Computed values

Calculations on magnesium metavanadate [C2/m, #12] (uniaxially strained by -1.6% along [100]) with DFT-PBEsol yield a hole mass (harmonic mean over directions) of 4.031 m_e, an energy relative to the unstrained cell of 0.385 meV/atom and a uniaxial stress, positive in tension of -0.373 GPa.
Calculations on In2Ga5AlP8 [P3m1, #156] with DFT-PBEsol yield a hole mass (harmonic mean over directions) of 0.324 m_e.
With DFT-r2SCAN, we obtain for CaAg2GeO4 [I-42m, #121] (remark: doubtful) a hole mass (harmonic mean over directions) of 3.076 m_e.
With DFT-r2SCAN, we obtain for BaPbZr2O6 [Pmm2] (remark: doubtful) a hole mass (harmonic mean over directions) of 1.681 m_e.
Calculations on Ba2ZrTiO6 [P4/mmm] (+1.5% uniaxial strain along [110]) with revTPSS (remark: doubtful) yield a hole mass (harmonic mean over directions) of 1.285 m_e.
With DFT-PBEsol, we obtain for magnesium zirconium trioxide [Pnma, #62] a hole mass (harmonic mean over directions) of 0.864 m_e.
With DFT-r2SCAN, we obtain for Ga6AlP3As4 [R3m, #160] (uniaxially strained by +3% along [11-20]) a hole mass (harmonic mean over directions) of 0.194 m_e.
Calculations on CuPt-ordered InGaP2 [R3m] with DFT (LDA) yield a hole mass (harmonic mean over directions) of 0.160 m_e.
Calculations on Ge6SSe2Te3 [C2, #5] with DFT-PBE (remark: doubtful: the gap is so narrow that the bands may be inverted) yield a hole mass (harmonic mean over directions) of 0.118 m_e.
Calculations on thortveitite-type indium pyrosilicate (+2% (001) biaxial strain) with DFT-PBEsol (remark: doubtful) yield a hole mass (harmonic mean over directions) of 4.591 m_e.
With WC, we obtain for PbSnZr2O6 [P4/mmm, #123] (remark: doubtful) a hole mass (harmonic mean over directions) of 0.425 m_e.
Calculations on B3Al4NAs6 [R3m, #160] with DFT-r2SCAN yield a hole mass (harmonic mean over directions) of 0.303 m_e.
Calculations on SnWO5 [Cm, #8] (-0.75% (001) biaxial strain) with DFT-r2SCAN (remark: doubtful: the cell may not be fully relaxed) yield a hole mass (harmonic mean over directions) of 5.800 m_e, an energy relative to the unstrained cell of 1.848 meV/atom and a mean in-plane stress, positive in tension of -1.351 GPa.
Calculations on Sr2TiZrO6 [P4/mmm] (on the lattice of Ca2TiZrO6) with DFT-r2SCAN (remark: doubtful) yield a hole mass (harmonic mean over directions) of 1.286 m_e.
Calculations on MgCd4Se2Te3 [I-4m2, #119] (uniaxially strained by +1.5% along [110]) with DFT-PBEsol yield a hole mass (harmonic mean over directions) of 0.198 m_e, an energy relative to the unstrained cell of 0.535 meV/atom and a uniaxial stress, positive in tension of 0.404 GPa.
Calculations on Ga7AlP8 [P-4m2, #115] (+1.2% (001) biaxial strain) with DFT-PBEsol yield a hole mass (harmonic mean over directions) of 0.219 m_e, an energy relative to the unstrained cell of 2.455 meV/atom and a mean in-plane stress, positive in tension of 1.604 GPa.
Calculations on ZrSiC2 [P3m1] (+1.6% biaxial strain in the (0001) plane) with DFT-PBEsol yield a hole mass (harmonic mean over directions) of 1.138 m_e, an energy relative to the unstrained cell of 6.683 meV/atom and a mean in-plane stress, positive in tension of 4.956 GPa.
Calculations on SnSiO4 [C2, #5] (pressure: 4 GPa) with DFT-PBEsol (remark: doubtful) yield a hole mass (harmonic mean over directions) of 5.957 m_e.
With PBE+D3(BJ), we obtain for BaBiS2F [P4/nmm, #129] a hole mass (harmonic mean over directions) of 0.818 m_e.
With DFT-PBEsol, we obtain for strontium hydride fluoride [F-43m, #216] a hole mass (harmonic mean over directions) of 5.491 m_e.
Calculations on CaTiO2S [P4/mmm, #123] with DFT-PBE (remark: doubtful) yield a hole mass (harmonic mean over directions) of 1.470 m_e.
With DFT-r2SCAN, we obtain for In4P2AsSb [I-42m, #121] (remark: doubtful: the gap is so narrow that the bands may be inverted) a hole mass (harmonic mean over directions) of 0.060 m_e.
With rev-vdW-DF2, we obtain for Sc4SiO8 [C2/m, #12] (pressure: 1.5 GPa) a hole mass (harmonic mean over directions) of 1.927 m_e.
With DFT-PBE, we obtain for Pb3Zr2O7 [I4/mmm, #139] (pressure: 12 GPa) a hole mass (harmonic mean over directions) of 0.472 m_e.